Computed values

r²SCAN predicts that Rh on Mo's site in MoSi2 (I4/mmm) (rich limits set by the pure elements or spontaneous vacancies, ignoring other compounds) (remark: not checked against measurements; may not be converged with the cell's size) has a solution energy (Mo-rich, Rh from bulk Rh) of 1.14 eV and a solution energy (Si-rich, Rh from bulk Rh) of -0.27 eV.
RPBE on r²SCAN geometries gives interstitial Mn in TaN (P-6m2) (remark: not checked against measurements) a solution energy (against bulk Mn) of 7.44 eV.
PBE0-D3(BJ) on r²SCAN+rVV10 geometries predicts that one NH3 molecule in silicon-rich amorphous SiN:H network in which H makes up 13% of the atoms (Si52N56H16 cell) (at one cell's lowest site, centred 2.41 Å from the nearest atom of the undisturbed glass, closest contact H to H 2.11 Å) (remark: not checked against measurements; the glass is a bond-switching model; for the intact gas, which may also react with the glass) has a solution energy (from the free gas, negative if bound) of -0.52 eV.
PBEsol on r²SCAN geometries gives interstitial Sn in amorphous ZrO2 (charge +4, Fermi level at mid-gap, mean over cells' lowest sites) (remark: not checked against measurements; a learned potential made the glass) a solution energy (against bulk Sn) of -0.23 eV and a solution energy (against a free Sn atom) of -3.79 eV.
optB86b-vdW on r²SCAN geometries gives yttrium on the rhodium site in AlRh (Pm-3m, cubic) (remark: not checked against measurements; may not be converged with the cell's size) a solution energy (against bulk Y and bulk Rh) of 3.73 eV.
PBEsol on r²SCAN geometries gives interstitial Zn in amorphous NbN (relaxed from the largest voids, mean over sites) (remark: not checked against measurements; a learned potential made the glass; an estimate, as the glass settled further at some sites) a solution energy (against bulk Zn) of 0.85 eV.
optB86b-vdW on r²SCAN geometries gives iron on the titanium site in Ti2N (P42/mnm, tetragonal) (remark: not checked against measurements) a solution energy (against bulk Fe and bulk Ti) of 2.14 eV.
r²SCAN predicts that rhodium at an interstitial site in MoP (P-6m2, hexagonal) (remark: not checked against measurements) has a solution energy (against bulk Rh) of 4.59 eV.
optB86b-vdW on r²SCAN geometries gives potassium on the niobium site in Nb4N3 (I4/mmm, tetragonal) (the lowest of the inequivalent sites) (remark: not checked against measurements) a solution energy (against bulk K and bulk Nb) of 4.09 eV.
PBEsol on r²SCAN geometries gives yttrium on the hafnium site in HfC (Fm-3m, cubic) (rich limits set by the pure elements or spontaneous vacancies, ignoring other compounds) (remark: not checked against measurements) a solution energy (Hf-rich, Y from bulk Y) of 1.34 eV and a solution energy (C-rich, Y from bulk Y) of 0.13 eV.
PBEsol on r²SCAN geometries predicts that rhenium on the tungsten site in WC (P-6m2, hexagonal) (remark: not checked against measurements) has a solution energy (against bulk Re and bulk W) of 0.14 eV.
r²SCAN+rVV10 gives one Kr atom in amorphous phase of TiSi2O6 (at one cell's lowest site, centred 3.07 Å from the nearest atom of the undisturbed glass, closest contact Kr to O 3.17 Å) (remark: not checked against measurements; a learned potential made the glass) a solution energy (from the free gas, negative if bound) of -0.28 eV and a zero-point correction to the solution energy of 0.01 eV.
RPBE on rescaled r²SCAN geometries predicts that Cl bound to the O vacancy in IrO2 (P42/mnm, tetragonal) (Cl next to 3 Ir and 5 O, including the vacancy's formation, Cl taken from HCl with release of H2, removed O referred to the pure element) (remark: not checked against measurements) has a solution energy (without zero-point energy) of 3.92 eV and a solution energy (with zero-point energy from r2SCAN) of 3.94 eV.
r²SCAN predicts that sodium at an interstitial site in ZrSi2 (Cmcm, orthorhombic) (remark: not checked against measurements; it pushes an atom of Si off its site) has a solution energy (against bulk Na) of 4.27 eV.
RPBE on r²SCAN geometries predicts that titanium at an interstitial site in ZrC (Fm-3m, cubic) (remark: not checked against measurements) has a solution energy (against bulk Ti) of 6.11 eV.
DD-PBE0 on r²SCAN geometries predicts that an extra Ni atom in hydrogenated amorphous silicon carbonitride (SiCN:H) with 21% H (charge +1, Fermi level at mid-gap, mean over cells' lowest sites) (remark: not checked against measurements; the glass is a bond-switching model; the guest binds to a flaw of the glass in some cells; the glass settled further in some cells) has a solution energy (against a free Ni atom) of -2.57 eV.
PBEsol on r²SCAN geometries gives manganese at an interstitial site in Ta4N3 (I4/mmm, tetragonal) (vacancy-ordered rock-salt structure) (remark: not checked against measurements) a solution energy (against bulk Mn) of 4.54 eV.
r²SCAN+rVV10 predicts that one He atom in amorphous phase of MgSiO3 (at one cell's lowest site, centred 2.64 Å from the nearest atom of the undisturbed glass, closest contact He to O 2.67 Å) (remark: not checked against measurements; a learned potential made the glass) has a solution energy (from the free gas, negative if bound) of 0.01 eV and a zero-point correction to the solution energy of 0.04 eV.
r²SCAN gives interstitial Al in amorphous Al2SiO5 (charge +1, Fermi level at mid-gap, mean over cells' lowest sites) (remark: not checked against measurements; a learned potential made the glass) a solution energy (against bulk Al) of -0.53 eV.
PBEsol on r²SCAN geometries predicts that hafnium on the nickel site in NiSi (Pnma, orthorhombic) (rich limits set by the pure elements or spontaneous vacancies, ignoring other compounds) (remark: not checked against measurements) has a solution energy (Ni-rich, Hf from bulk Hf) of 2.39 eV and a solution energy (Si-rich, Hf from bulk Hf) of 1.21 eV.
r²SCAN predicts that Ir on C's site in MoC (P-6m2) (remark: not checked against measurements; may not be converged with the cell's size) has a solution energy (against bulk Ir and diamond) of 6.80 eV.
r²SCAN+rVV10 on rescaled r²SCAN geometries predicts that S bound to a monovacancy in Ta (Im-3m, cubic) (S next to 5 Ta, including the vacancy's formation, S taken from S2 gas) (remark: not checked against measurements) has a solution energy (without zero-point energy) of -0.69 eV and a solution energy (with zero-point energy from r2SCAN) of -0.67 eV.
RPBE on r²SCAN geometries predicts that La on W's site in W2C (P-31m) (remark: not checked against measurements) has a solution energy (against bulk La and bulk W) of 3.04 eV.
RPBE on r²SCAN geometries gives tungsten on the molybdenum site in AlMo3 (Pm-3n, cubic) (rich limits set by the pure elements or spontaneous vacancies, ignoring other compounds) (remark: not checked against measurements) a solution energy (Mo-rich, W from bulk W) of 0.22 eV and a solution energy (Al-rich, W from bulk W) of -0.09 eV.
PBEsol on r²SCAN geometries predicts that interstitial Co in amorphous SnO2 (charge +3, Fermi level at mid-gap, mean over cells' lowest sites) (remark: not checked against measurements; a learned potential made the glass) has a solution energy (against bulk Co) of -2.24 eV and a solution energy (against a free Co atom) of -8.06 eV.
r²SCAN gives niobium on the nickel site in Ni2Si (Pnma, orthorhombic) (the lowest of the inequivalent sites) (remark: not checked against measurements) a solution energy (against bulk Nb and bulk Ni) of 1.00 eV.
r²SCAN gives an interstitial metal atom, Mn, in organosilicate low-k dielectric (SiCOH) with [CH3]/[Si] = 2/3 (charge +1, Fermi level at mid-gap, mean over cells' lowest sites) (remark: not checked against measurements; the glass is a bond-switching model) a solution energy (against bulk Mn) of 2.27 eV and a solution energy (against a free Mn atom) of -0.96 eV.
r²SCAN predicts that palladium on the aluminum site in AlTa2C (P63/mmc, hexagonal) (remark: not checked against measurements) has a solution energy (against bulk Pd and bulk Al) of 0.27 eV.
r²SCAN on r²SCAN+rVV10 geometries predicts that one HF molecule in amorphous GeSe2 (at one cell's lowest site, centred 3.08 Å from the nearest atom of the undisturbed glass, closest contact H to Se 2.29 Å) (remark: not checked against measurements; a learned potential made the glass) has a solution energy (from the free gas, negative if bound) of -0.34 eV.
optB86b-vdW on r²SCAN geometries gives Sc on Ag's site in Ag (Fm-3m) (remark: not checked against measurements) a solution energy (against bulk Sc) of -0.80 eV.
r²SCAN predicts that S bound to the Al vacancy in Al3Ni2 (P-3m1, trigonal) (the lowest of the inequivalent Al sites, S next to 5 Ni and 6 Al, including the vacancy's formation, S taken from S2 gas, removed Al referred to the pure element) (remark: not checked against measurements) has a solution energy (without zero-point energy) of 0.98 eV and a solution energy (with zero-point energy) of 0.99 eV.
r²SCAN gives calcium on the aluminum site in AlTi2C (P63/mmc, hexagonal) (remark: not checked against measurements) a solution energy (against bulk Ca and bulk Al) of 2.37 eV.